Simulation summary

Co13Ni3 (Amm2), neutral Co vacancy (site 6 of 7), 32-atom cell by EV93 → density of states within about 0.4 eV of the Fermi energy 0.951 states/eV per atom, spin polarisation near the Fermi level -69.73 %, total spin magnetic moment of the cell 45.75 μ_B, highest spin magnetic moment among all atomic sites 1.753 μ_B
Cd4STe3 (Pmm2), Br substituting for S, 1 in 4 by PET-OMAD-S (machine-learned potential) → substitution energy E$_{sub}$ 0.0 eV
CuSc$_2$Y (Cmcm), (110) surface plane, 8.5 Å thick by PBEsol → WF 3.3 eV
O$_4$TiV (C2/m), (001) surface plane, 6.2 Å thick by HSE06 → surface energy σ 0.6 J/m2
AlCCr$_2$ (R$\bar{3}$m), (11$\bar{2}$0) surface plane, 4.2 Å thick by LDA (remark: doubtful: it includes the strain energy of another functional's geometry) → surface energy σ 3.3 J/m2
Ba3SrCa2 (P4/mmm), (110) surface, 13.2 Å film by WC → WF 1.0 eV
MnTe (I$\bar{4}$m2), Sb incorporated on the Te sublattice (Sb$_{\mathrm{Te}}$), 1 out of 16 by HSE06 → computed largest energy gap near the Fermi level 1.634 eV, computed highest occupied to lowest unoccupied eigenvalue gap 0.472 eV, highest spin magnetic moment among all atomic sites 4.406 μ_B; vs expt.: undoped MnTe (NiAs type, P63/mmc): band gap 1.3 eV (bulk crystal)
HfS$_4$Zr (C2/c) by r2SCAN+D3(BJ) → atomic volume 22 Å³/atom
ZrMoGe (Pnma), (100) surface, 14.0 Å film by HSE06 → density of states within about 0.2 eV of the Fermi energy 0.416 states/eV per atom
Al$_3$Ga$_2$N$_5$ (C2/m), (001) surface plane, 9.2 Å thick by HSEsol (remark: doubtful: it includes the strain energy of another functional's geometry) → surface energy σ 2.3 J/m2
CoI$_2$O$_6$ (P2$_1$), N incorporated on the O sublattice (N$_{\mathrm{O}}$) (site 1 of 6), 1 out of 24 by MS0 → total spin magnetic moment of the cell 13 μ_B, highest spin magnetic moment among all atomic sites 2.830 μ_B
Mn$_3$Ni$_4$Pt (Cmmm) by r2SCAN → atomic volume 12 Å³/atom
AuNa$_2$O$_2$Rb (Pnnm), (001) surface plane, 10.1 Å thick by HISS+SOC → computed bandgap energy 2.4 eV
NbRh (P2/m), (001) surface plane, 18.0 Å thick by PBEsol → density of states within about 0.2 eV of the Fermi energy 1.028 states/eV per atom
SSe$_5$Zn$_6$ (Pmm2), neutral O interstitial (O$_{\mathrm{i}}$), vs. pure elements, 24 atoms/cell by HSE06 → formation energy 0.2 eV
GaInN$_2$Sc$_4$ (P$\bar{6}$m2), neutral N self-interstitial (N$_{\mathrm{i}}$), vs. pure elements, 32 atoms/cell by HSE06 (remark: doubtful: it includes the strain energy of another functional's geometry) → formation energy -0.7 eV
As$_2$C$_2$NbTi$_5$ (Amm2) by mBEEF → density of states within about 0.4 eV of the Fermi energy 0.447 states/eV per atom
LuB12 (Fm-3m) by r2SCAN → length of lattice vector a 7.443 Å, calculated density 4.908 g/cm3, mean nearest-neighbour (NN) spacing 1.784 Å, minimum interatomic distance 1.702 Å; vs expt.: a = 7.464 Å (UB12 type), density 4.868 g/cm³ (UB12 type)
I$_6$Mg$_2$V (P$\bar{3}$1m), neutral I monovacancy (v$_{\mathrm{I}}$), 27-atom simulation cell by HISS (remark: doubtful) → computed largest energy gap near the Fermi level 2.443 eV
SiGe (P-6m2), Sn substituting for Ge (site 1 of 3), 1 in 24 by r2SCAN → length of lattice vector a 3.920 Å, lattice parameter c 19.42 Å, average nearest-neighbor distance at the 4-coordinate dopant site 2.536 Å, ΔV$_{atom}$/V$_{atom}$ 1.055 %
Heusler YCu2In (Fm-3m), (110) surface, 6.9 Å film by r2SCAN → density of states within about 0.2 eV of the Fermi energy 0.550 states/eV per atom
SnPt23Al8 (P4/mmm) by LDA → density of states within about 0.4 eV of the Fermi energy 0.440 states/eV per atom
Cu$_2$InIrSc$_4$ (R$\bar{3}$m), (11$\bar{2}$0) surface plane, 7.0 Å thick by HSE06 → computed bandgap energy 0.0 eV
Ag$_6$CaSr$_2$, thin (10$\bar{1}$0)-oriented layer, thickness ≈ 7 Å, indexed as {11-20} in the underlying hexagonal cell, Au substituted for the outermost Ag by LDA → computed bandgap energy 0.0 eV
Se$_2$V (R3m), two-dimensional (2D) nanosheet, 2 ML by HISS (remark: doubtful) → VBM depth below vacuum 6.6 eV
Co$_4$GaMn$_2$V (Amm2) by PBEsol (remark: doubtful: it relaxed to a cell whose proportions differ from the given one's by over 8%) → total magnetic moment per atom 1.2 μB/atom
Ta4Ni3 (Cmmm), neutral Ni-on-Ta antisite (14-fold site), 28-atom cell by PBEsol → density of states within about 0.4 eV of the Fermi energy 0.895 states/eV per atom
Au$_6$Ba$_2$PdSi (R$\bar{3}$m), neutral Pd antisite on the Au site (Pd$_{\mathrm{Au}}$), vs. pure elements, 30 atoms/cell by PBEsol → formation energy -0.2 eV
Al$_{11}$Cu$_6$GaIr$_6$ (Cm), large pair separation by r2SCAN+D3(BJ)-ATM (remark: doubtful: the cells may differ in a second way, such as a distortion that only some of them made, so their differences needn't come from the stated change) → E$_{int}$ of the pair (< 0 for attraction) 0.008 eV
In$_7$Te$_{10}$ (R32), Fe incorporated on the In sublattice (Fe$_{\mathrm{In}}$) (site 1 of 3), 1 out of 14 by r2SCAN → length of lattice vector a 15.26 Å, lattice parameter c 18.98 Å, average nearest-neighbor distance at the 4-coordinate dopant site 2.647 Å, ΔV$_{atom}$/V$_{atom}$ -1.311 %
Ag$_2$RhZn$_5$ (I4/mmm), (100) surface plane, 9.8 Å thick by PBEsol → surface energy σ 1.3 J/m2
ScRuCo2C (P4/mmm) by OFR2 → density of states within about 0.4 eV of the Fermi energy 0.475 states/eV per atom, spin polarisation near the Fermi level -29.52 %, highest spin magnetic moment among all atomic sites 0.598 μ_B